Q: What does DFT-r2SCAN give for GaCd2AgSe2S2 (space group Cm) (temperature: 600, carriers: electrons, doping: 19)?
A: The ratio of the best axis's peak power factor with electrons at 600 K by AMSET to the worst axis's at that doping is 2.1, the peak figure of merit with electrons at 600 K for an assumed lattice is 0.17, the electrons' deformation potential is 3.8 eV and the electronic permittivity, as AMSET was given it is 6.9.

Q: What does DFT-HSE06 give for CuV(PO4)2 (space group P-1) (remark: with a line 86% as strong at 904 cm⁻¹)?
A: The frequency of the strongest infrared line in HSE06 is 952 cm⁻¹.